Calculated properties

When Zn2InSbO6 in C2/c is calculated with DFT-r2SCAN, the me*[010] is 0.26 m₀, the me* along [10−1] is 0.26 m₀ and the me* (21° from c*) is 0.28 m₀.